Simulation summary

| compound | system | theory | remark | passivation ΔE referenced to molecular H2 and O2, midgap Fermi level of Si, negative if exothermic [eV] | ΔE_pass (from H2O, 1/2 H2 released, E_F at Si midgap, negative if exothermic) [eV] |
|---|---|---|---|---|---|
| O vacancy with added OH near the interface of SiO2 on Si(001) (model 2) | 0.8 Å deep in Si, measured from interface 1 | DFT-r2SCAN | one site in one model; a lower structure may be missing; not checked against measurements | -3.18 | -0.70 |